First-principles data

At the GLLB-SC level, ordered Mg0.75Zn0.25Se (P-43m) shows an electron effective mass of 0.21 mₑ.
According to r²SCAN, Cl1 Na1 Se1 Sr1 (R3m) has an electron effective mass of 0.35 mₑ.
According to HSE, Be2 Cd4 S1 Te5 (P3m1) has an electron effective mass of 0.18 mₑ.
At the r²SCAN level, Cu2In2SeSTe2 (C2) (remark: doubtful: the gap is so narrow that the bands may be inverted) shows an electron effective mass of 0.04 mₑ.
According to HSE, Bi1 F1 Te1 (P6_3mc) (remark: doubtful) has an electron effective mass of 0.29 mₑ.
According to HLE16, Cs1 Te4 Tl1 Y2 (P-6m2) has an electron effective mass of 0.86 mₑ.
At the r2SCAN+rVV10+SOC level, Li2SnI6 (R-3) shows an electron effective mass of 1.30 mₑ.
According to HSE, Ag1 P1 Sr2 (R-3m) has an electron effective mass of 0.25 mₑ.